DFT results

Formula; Space group; Method; Remark; Result
LiSmS2; R-3m; HSE; 4f levels left out; calculated least direct gap 3.09 eV
rhombohedral Sb2Te3; -; r2SCAN+D3; -; magnetic moment 0.00 μB per atom
hexagonal ZrNiSi; P-62m, no. 189; GGA-PBE; -; "density 6.53 g/cm³; energy above competing phases 72 meV/atom; cohesive energy 6.02 eV/atom; states at Fermi level 0.55 per eV per atom"
hexagonal LiTaO2; P63/mmc, no. 194; GGA-PBE; -; calculated least direct gap 1.91 eV
monoclinic AuSiAs; Cc, no. 9; r2SCAN+rVV10; -; volume 20.2 Å³ per atom
AgCrSe2; R-3m; r2SCAN+rVV10; -; "density 6.75 g/cm³; energy above competing phases 22 meV/atom; cohesive energy 3.63 eV/atom"
monoclinic RbLiCd3S4; Cm, no. 8; HSE; -; calculated least direct gap 2.62 eV
Ni6SiO8; Fm-3m; r2SCAN+U; -; lead of parallel spins over the best other order -96 meV per magnetic atom
orthorhombic CaMg9O10; Cmmm, no. 65; r²SCAN; -; "density 3.54 g/cm³; energy above competing phases 65 meV/atom; cohesive energy 5.23 eV/atom"
orthorhombic Fe5Co2P; Cmcm, no. 63; r²SCAN; -; formation energy -0.14 eV per atom
Zr2Sb; I4/mmm; r²SCAN; -; volume 22.7 Å³ per atom
RbAgCrO4; P1; r²SCAN; -; formation energy -1.64 eV per atom
Rb2PbCrCl6; P-1; r2SCAN+rVV10; -; "density 3.81 g/cm³; energy above competing phases 27 meV/atom; cohesive energy 3.45 eV/atom"
rhombohedral CoHfF6; R-3m, no. 166; r2SCAN+U; -; "largest atomic moment 2.67 μB; magnetisation 0.00 T; lead of parallel spins over the best other order -1.2 meV per magnetic atom"
orthorhombic Sr2TiO4; Pnma, no. 62; r2SCANh; -; magnetic moment 0.00 μB per atom
tetragonal CaMnO2; I41/amd, no. 141; r2SCAN+U; -; "density 4.28 g/cm³; energy above competing phases 17 meV/atom"